Within r2SCAN+rVV10, from the Fermi surface, Hf$_2$Si$_3$ (#119) is found to have an average Drude plasma frequency of 2.95 eV.
Pa3Tc2RuSn3 (P-62m) was studied in r2SCAN, from the Fermi surface, where its average Drude plasma frequency equals 1.97 eV.
Mg$_2$BiN (#194) was studied in r2SCAN, from the Fermi surface, where its average Drude plasma frequency equals 6.28 eV.
Within r2SCAN+rVV10, from the Fermi surface, CsAu$_3$Ga$_4$ (#123) is found to have an average Drude plasma frequency of 5.22 eV.
Within r2SCAN, from the Fermi surface, TiGa$_3$ (#139) is found to have an average Drude plasma frequency of 4.24 eV.
Sn$_4$Sb (#88) was studied in r2SCAN, from the Fermi surface, where its average Drude plasma frequency equals 3.47 eV.
Within r2SCAN, from the Fermi surface, Zr5Te4 (I4/m) is found to have an average Drude plasma frequency of 2.46 eV.
Within r2SCAN, from the Fermi surface, RuRhAl4 (P4/mmm) is found to have an average Drude plasma frequency of 2.46 eV.
Hf$_3$ZrN$_4$ (#221) was studied in r2SCAN, from the Fermi surface, where its average Drude plasma frequency equals 9.06 eV.
Within r2SCAN, from the Fermi surface, Ba2YCu (Cmcm) is found to have an average Drude plasma frequency of 1.70 eV.
Al$_2$Si (#194) was studied in r2SCAN, from the Fermi surface, where its average Drude plasma frequency equals 10.16 eV.
Au$_4$Cd$_3$Zn (#123) was studied in r2SCAN, from the Fermi surface, where its average Drude plasma frequency equals 8.35 eV.
Within r2SCAN+rVV10, from the Fermi surface, Y$_3$Se$_4$ (#12) is found to have an average Drude plasma frequency of 3.22 eV.
Within r2SCAN+rVV10, from the Fermi surface, KBaBiCdO$_6$ (#216) is found to have an average Drude plasma frequency of 2.16 eV.
Within r2SCAN, from the Fermi surface, YZr3N4 (Pm-3m) is found to have an average Drude plasma frequency of 7.27 eV.
Within r2SCAN, from the Fermi surface, Cu$_2$Si (#225) is found to have an average Drude plasma frequency of 9.22 eV.